When trigonal FeLiS2 (P-3m1, no. 164) is calculated with GGA-PBEsol, the average DOS within approximately ±0.2 eV of the Fermi level is 0.851 states/eV per atom, the mean carrier speed at the Fermi energy is 1.352 10⁵ m/s, the spin polarisation in the vicinity of the Fermi level is -89.37 % and the highest spin magnetic moment among all atomic sites is 0.862 Bohr magnetons.
When monoclinic In5N2P3 (Cm, no. 8) is calculated with r²SCAN, the average DOS within approximately ±0.2 eV of the Fermi level is 0.071 states/eV per atom.
When tetragonal Hf5CN4 (I4/m, no. 87) is calculated with GGA-PBEsol, the average DOS within approximately ±0.2 eV of the Fermi level is 0.263 states/eV per atom.
We ran LDA on alpha-elemental tin (Fd-3m, no. 227) (remark: doubtful) and found that its average DOS within approximately ±0.2 eV of the Fermi level is 0.062 states/eV per atom.
We ran GGA-PBEsol on SiGe (P63/mmc) and found that its average DOS within approximately ±0.2 eV of the Fermi level is 0.364 states/eV per atom, its mean carrier speed at the Fermi energy is 11.19 10⁵ m/s, its Voigt–Reuss–Hill shear modulus is 27.72 GPa, its polycrystalline Young's modulus (Hill) is 74.75 GPa and its energy per atom referenced to the P-3m1 structure is 244.2 meV per atom.
When cubic Zn7Mo (Fm-3m, no. 225) is calculated with GGA-PBE, the average DOS within approximately ±0.2 eV of the Fermi level is 0.295 states/eV per atom.
When rhombohedral GeIn2Te4 (R3m, no. 160) is calculated with LDA, the average DOS within approximately ±0.2 eV of the Fermi level is 0.238 states/eV per atom.
When tetragonal Si2GeC (P-4m2, no. 115) is calculated with GGA-PBEsol, the average DOS within approximately ±0.2 eV of the Fermi level is 0.227 states/eV per atom and the mean carrier speed at the Fermi energy is 5.446 10⁵ m/s.
We ran GGA-PBEsol on rhombohedral GeSb2Se2Te2 (R-3m, no. 166) (pressurized to 2 GPa) and found that its average DOS within approximately ±0.2 eV of the Fermi level is 0.444 states/eV per atom.
When ZrSi (Pnma) (on the lattice of TiSi) is calculated with r²SCAN, the average DOS within approximately ±0.2 eV of the Fermi level is 0.200 states/eV per atom.
We ran LDA (VWN) on Heusler InFeCo2 (remark: doubtful) and found that its average DOS within approximately ±0.2 eV of the Fermi level is 0.401 states/eV per atom and its spin polarisation in the vicinity of the Fermi level is 10.01 %.
When orthorhombic Co3GeSi2 (Cmmm, no. 65) is calculated with LDA, the average DOS within approximately ±0.2 eV of the Fermi level is 0.958 states/eV per atom, the spin polarisation in the vicinity of the Fermi level is -33.00 % and the highest spin magnetic moment among all atomic sites is 0.357 Bohr magnetons.
When hexagonal InAuLa (P-62m, no. 189) (at the lattice parameters of LaRhIn) is calculated with PW91, the average DOS within approximately ±0.2 eV of the Fermi level is 0.436 states/eV per atom.
We ran LDA on trigonal PtTaS2Se2 (P-3m1, no. 164) (+1% biaxial strain in (0001), no Poisson relaxation) and found that its average DOS within approximately ±0.2 eV of the Fermi level is 0.357 states/eV per atom.
We ran LDA on tetragonal CuInH2O2 (P-4m2, no. 115) (at the lattice parameters of NaCuH2O2) and found that its average DOS within approximately ±0.2 eV of the Fermi level is 0.122 states/eV per atom.
We ran GFN1-xTB (tight binding) on cubic zirconium(IV) selenide (Fm-3m, no. 225) and found that its average DOS within approximately ±0.2 eV of the Fermi level is 1.092 states/eV per atom, its mean carrier speed at the Fermi energy is 1.322 10⁵ m/s and its energy per atom referenced to the P42/nmc structure is 29.06 meV per atom.